{"formula": "Cr4 La1 Mn3 O12", "sg": "Im-3", "case": "at 300 K", "xc": "r2SCAN+U", "four phonon percent of heat carrying phonons scattering": 4, "tunnelling percent of conductivity": 2}